Simulation summary

Crystal & Case & Functional & net Bader charge of the fluorine atom in the ground state [e] & Bader charge of F with the core hole (hole charge included) [e] & Screening electrons gained by the adsorbate with the core hole (Bader count, which overstates charge transfer) & Initial-state F 1s CLS range over like atoms (max − min) [eV] \\
\hline
bare Ru(0001) slab & F atom (bonded to Ta, and to Ru of the surface; one of 3 alike) of intact adsorbed TaF5, at a coverage of 0.99/nm² & r²SCAN on r²SCAN+rVV10 geometries & -0.68 & -0.03 & 0.53 & 0.34 \\